- Ga-Zn-O in the amorphous phase (Ga:Zn at. ratio 5:1), H atom (neighbours Ga at 1.55 Å (which has 3 O), Zn at 2.06 Å (4 O); nearest O at 2.30 and 2.46 Å) at interstitial H (charge -1; as H on metal; nearest metals Ga at 1.5 Å, Zn at 2.1 Å, Ga at 2.5 Å, Ga at 2.8 Å and Ga at 2.9 Å): r2SCAN (remark: such values missed their lab check, which had only other elements; a learned potential made the glass; usually not the lowest form at this charge) quadrupole coupling C_Q of ²H 0.087 MHz, field-gradient asymmetry η 0.07
- metal-ferroelectric-metal stack of (111)-oriented Pca2_1 Hf0.5Zr0.5O2 and Pt(111) electrodes at zero bias, 6 cation planes thick, ordered alloy, fcc Pt strained to fit the film, abrupt single-domain model, polarization counted from cubic fluorite, with Si in place of all the outermost cations at its top interface, at the top electrode: TASK on r2SCAN+rVV10 geometries (remark: the same calculation in r2SCAN+rVV10 missed its lab check; an electrode reconstructed; rough, as the potential in the film isn't linear; includes any change in the interface's bonding) change in the electron barrier on polarization switching (pointing away from the electrode minus toward it) 1.87 eV
- SiC [F-43m], Mg on Si's site at the C core of the 30° Shockley partial, Burgers vector 1/6⟨112⟩, line along ⟨110⟩, glide plane (111), core structure: glide set, with its core atoms paired along the line, one defect per 12.3 Å of line: dielectric-dependent r2SCAN hybrid on r2SCAN geometries (remark: the same calculation in r2SCAN missed its lab check in Si) binding energy to the dislocation (positive if they attract, charge -1) 1.48 eV
- solid Ta(C5H7N2)5 (C5H7N2 has SMILES Cc1cc(C)[n-]n1), molecular crystal, space group P21/c, 4 formula units per primitive cell: r2SCAN+rVV10//rev-vdW-DF2 (remark: the same calculation in rev-vdW-DF2 missed its lab check on differences between like compounds) static sublimation energy (no vibrations) 169.1 kJ/mol, sublimation enthalpy at 298 K (estimated as the static energy minus 2RT) 164.1 kJ/mol
- NH2/NH-terminated β-Si3N4(0001) (6.0 and 6.0 nm⁻², respectively), reaction N-SiH2Cl* + N → N-SiHCl* + NH (hydrogen abstraction by a radical; following N-H* + SiH2Cl2 → N-SiH2Cl* + HCl; the grafted Si is bonded to one NH of the surface), 1.50 nm² cell: HSE06-D3(BJ)//r2SCAN+rVV10 calculated gap of the thin slab with its surface states (before the step) 4.44 eV, highest occupied level of the slab (before the step, relative to vacuum) -5.32 eV, lowest unoccupied level of the slab (before the step, relative to vacuum) -0.88 eV, calculated gap of the thin slab with its surface states (at the transition state) 2.59 eV, calculated gap of the thin slab with its surface states (after the step, with any gaseous product gone) 2.80 eV, highest occupied level of the slab (after the step, with any gaseous product gone, relative to vacuum) -5.30 eV
- wurtzite AlN [P63mc], Sc on Al's site next to Ti on Al's site, charge 0, spin 1/2, about Cs symmetry, nucleus: Ti with 4 N at 1.96 to 2.04 Å, part of the defect and with the most spin: r2SCAN on HSE06 geometries (remark: transition-metal guests' couplings missed their lab check; the orbital term is left out, and may be large; in a test radical the isotropic part was over 25% off the all-electron value) axial ⁴⁷Ti hyperfine coupling b (A∥ = a + 2b) 12.0 MHz
- normal-density SiO2 continuous random network generated by bond switching, one Cl2 molecule, at one cell's lowest site, centred 3.42 Å from the nearest atom of the undisturbed glass, closest contact Cl to O 3.04 Å: PBE0-D3(BJ) on r2SCAN+rVV10 geometries (remark: not checked against measurements; the glass is a bond-switching model) solution energy (from the free gas, negative if bound) -0.58 eV
- non-crystalline Hf2Si2O5N2, reaction Si-O + NH3 → Si-NH2 + H-O of one molecule with one Si-O bond, at one 1.61 Å bond picked for a low transition state, with the attacked Si bonded to 3 O and 1 N, and the leaving O to 1 Si and 1 Hf at an angle of 166° to the bond, in the product: r2SCAN+rVV10 (remark: a learned potential made the glass; other bonds change too; the attacked bond doesn't fully break) Bader charge of the attacked Si 3.20 e, Bader charge of the leaving O -1.44 e, Bader charge of the molecule's N -1.56 e, Bader charge of the transferred H 0.62 e
- Si, Au–Fe defect pair (Au_Si–Fe_i), charge -1, spin 2, about Cs symmetry, nucleus: Si with 3 Si at 2.33 to 2.34 Å, 1 Au at 2.41 Å and 1 Fe at 2.88 Å, 2.88 Å from the atom with the most spin: HSE06 (remark: the ground state is unsure) net spin on the atom (in its Voronoi cell) 0.033 electrons, net s spin on the atom (in its PAW sphere) 0.005 electrons, net p spin on the atom (in its PAW sphere) 0.009 electrons, net d spin on the atom (in its PAW sphere) 0.003 electrons
- one Nb adatom at the A step of Ir(111), the step with a square microfacet: transition-state theory on RPBE with r2SCAN+rVV10's prefactor (remark: the same calculation in r2SCAN+rVV10 missed its lab check on barriers) rate per path of hopping along the step's foot (25 °C) 0.0014 s⁻¹, rate per path of hopping along the step's foot (100 °C) 1.8 s⁻¹, rate per path of hopping along the step's foot (250 °C) 6500 s⁻¹, rate per path of hopping along the step's foot (400 °C) 600000 s⁻¹
- gas-phase dissociative electron attachment e⁻ + BMe2(Me-amd) → BMe2⁻ + Me-amd, Me-amd: N,N'-dimethylacetamidinato: r2SCAN-D4//ωB97X-D3(BJ) (remark: not checked against measurements) thermochemical threshold energy at 0 K 4.91 eV
- W2C [P-31m], Os diffusion via vacancies, on W's site, paired with a vacancy of W: optB86b-vdW on r2SCAN geometries (remark: not checked against measurements) solute-vacancy binding energy (positive if they attract) 0.38 eV